DFT results

At the r²SCAN+rVV10 level, triclinic C13H13NO6 (space group P-1, no. 2) shows a N 2p orbital occupancy per atom of 1.9 and an occupied N 2p band center relative to the valence band maximum of -7.83 eV.
At the r²SCAN level, monoclinic KTlO (space group C2/m, no. 12) shows a m_e* at 13° from a of 0.35 m₀, a m_e* at 13° from the ab-plane normal of 0.47 m₀ and an effective mass of electrons along the crystallographic b axis of 0.51 m₀.
At the r²SCAN level, orthorhombic V3WRu2 (space group Cmmm, no. 65) shows an unscreened free-electron (Drude) plasma energy of 3.92 eV, a minimum unscreened ħω_p over polarizations of 3.79 eV, a lowest-energy plasmon of 11.53 eV, an absorptance averaged over the solar spectrum in the opaque limit of 34 %, a VLT (10 nm film) of 11 % and a width of the hyperbolic frequency range of 0.00 eV.
At the r²SCAN+U level, rhombohedral NiFeO3 (space group R3, no. 146) shows a saturation magnetization of 0.48 T.
According to r²SCAN, monoclinic Rb5PuO6 (space group C2/m, no. 12) has a m_e* (8° from [10−1]) of 20 m₀ and a m_e* (6° from [101]) of 30 m₀.
At the r²SCAN level, monoclinic Sr3PdIrO6 (space group C2/c, no. 15) shows an n-type DOS effective mass of 14 m₀, an effective density of states for electrons at T = 300 K of 1.3e+21 cm^-3, a spacing of the two lowest conduction bands in the spin channel of the CBM of 0.67 eV, an effective mass of a hole (m*_h) of 2.9 m₀, a hole DOS effective mass of 3.2 m₀ and a N_V (300 K) of 1.4e+20 cm^-3.
According to r²SCAN+rVV10, trigonal TaNb2Te4S2 (space group P3m1, no. 156) has a logarithmic volume derivative of the magnetic moment of 1.51 and a bulk modulus B of 27.9 GPa.
According to r²SCAN+rVV10, orthorhombic CuHgSI (space group Pna2_1, no. 33) has a Cu–S nearest-neighbor distance of 2.25 angstrom, a Hg–S nearest-neighbor distance of 2.40 angstrom and a Cu–I nearest-neighbor distance of 2.63 angstrom.
According to r²SCAN, tetragonal SrCu4P3 (space group P4/mmm, no. 123) has a Cu NQCC (absolute value) of 4.16 MHz and a highest Cu NQR frequency of 2.15 MHz.
According to r²SCAN, tetragonal Li2Mn2As2H (space group I4/mmm, no. 139) has a mean atomic volume of 14.6 A^3/atom.
According to r²SCAN+rVV10, monoclinic SrGe3Cl8 (space group Cm, no. 8) has an effective mass of electrons along the crystallographic b axis of 0.30 m₀, a m_e* at 9° from the ab-plane normal of 4.7 m₀ and a m_e* at 9° from a of 25 m₀.
According to r²SCAN, monoclinic Ba8Rh2Au3 (space group C2/m, no. 12) has a worst-axis ρ_0λ of 61.8 ×10⁻¹⁶ Ω m² and a transport spin polarization P_t of -2 %.
According to r²SCAN, rhombohedral Sr2Pd3O8 (space group R-3m, no. 166) has a bulk elastic modulus of 120 GPa.
According to r²SCAN, Ag4MgF6 (space group P4/mnc) has a splitting of the top two valence bands of 0.00 eV.
According to r²SCAN, Ta3Ni20B6 (space group Fm-3m) has a Ta 5d orbital occupancy per atom of 4.0, an occupied Ta 5d band center relative to the Fermi level of -3.47 eV, a Ni 3d orbital occupancy per atom of 8.8, an occupied Ni 3d band center relative to the Fermi level of -2.39 eV, a B 2p orbital occupancy per atom of 2.8 and an occupied B 2p band center relative to the Fermi level of -4.84 eV.
According to r²SCAN, orthorhombic CeAu4Si2 (space group Cmmm, no. 65) has a N_5d(E_F) of Ce in states/(eV·Ce atom) of 0.38, a N_4f(E_F) of Ce in states/(eV·Ce atom) of 0.56, a N_5d(E_F) of Au in states/(eV·Au atom) of 0.077 and a N_3p(E_F) of Si in states/(eV·Si atom) of 0.24.
At the r²SCAN+rVV10 level, C15H13ClN2O3 (space group P-1) shows an avg. Bader vol. (C) of 9.8 Å³, an avg. Bader vol. (H) of 4.8 Å³, an avg. Bader vol. (O) of 17.6 Å³, an avg. Bader vol. (N) of 13.3 Å³ and an avg. Bader vol. (Cl) of 35.6 Å³.
According to r²SCAN, rhombohedral BaCa2MgAu4 (space group R-3m, no. 166) has an unscreened free-electron (Drude) plasma energy of 3.75 eV, a minimum unscreened ħω_p over polarizations of 3.59 eV, a lowest-energy plasmon of 10.31 eV, a −Re(ε)/Im(ε) at a wavelength of 633 nm of 0.76, an absorptance averaged over the solar spectrum in the opaque limit of 36 % and a VLT (10 nm film) of 41 %.
According to r²SCAN+U+rVV10, FeCrO2F2 (space group Pmm2) has a total magnetic moment per atom of 0.00 μB/atom.
According to r²SCAN, tetragonal Zr2NiPdAg2In2 (space group P-4m2, no. 115) has a worst-axis ρ_0λ of 20.7 ×10⁻¹⁶ Ω m².
According to r²SCAN+U, triclinic BaLaCoNbO6 (space group P1, no. 1) has a modulus of rigidity (G) of 63.7 GPa, a Young's modulus E of 167 GPa, a negative ratio of transverse to axial strain of 0.31, a density of 6.58 g/cm^3, a bulk modulus B of 146 GPa and a universal anisotropy index (5G_V/G_R + K_V/K_R − 6) of 0.28.
According to r²SCAN, orthorhombic Ti5MoMn6 (space group Immm, no. 71) has a principal component of the electric field gradient at the molybdenum site of -0.36 ×10²¹ V/m², a molybdenum electric field gradient (EFG) asymmetry parameter of 0.66, a Mo NQCC (absolute value) of 0.189 MHz and a highest Mo NQR frequency of 0.053 MHz.
At the r²SCAN level, tetragonal Sc3Mg2In (space group P4/mmm, no. 123) shows a heat of formation of -0.23 eV atom⁻¹.
According to r²SCAN, orthorhombic NiRuRh2 (space group Pmmm, no. 47) has a worst-axis ρ_0λ of 8.36 ×10⁻¹⁶ Ω m².